{"formula": "a-HfO2 (6.7 F/nm²)", "case": "surface F atom (bonded to Hf; accepting an H bond from O; 1.6 Å below the adsorbate-free surface's top heavy atom) beside intact adsorbed EtOH, adsorption density 0.84 nm⁻²", "xc": "r2SCAN+rVV10", "remark": "one small patch, and a learned potential made the glass; the surface is metastable, as it has a lower form; a bond of the surface opens", "F–Hf bond length [Å]": 1.98, "H-to-acceptor distance in the hydrogen bond received from oxygen [Å]": 1.65}